1. bare amorphous Al2O3, surface Al atom (bonded to 3 O, and to C of the adsorbate; 0.2 Å below the adsorbate-free surface's top heavy atom) beside reacted AlMe3 (split into C2H6Al (on Al and O) and CH3 (on Al)), coverage 0.90 per nm²: r²SCAN ΔSCF on r²SCAN+rVV10 geometries (remark: its lab check passed, but had no case like this; one small patch, and a learned potential made the glass; other products may be lower) ΔEB(Al 2p3/2) relative to the substrate line 0.34 eV, Al 2p3/2 XPS shift due to initial-state effects, measured from the substrate's own peak 0.15 eV, final-state component of the Al 2p3/2 CLS (referenced to the substrate line) 0.19 eV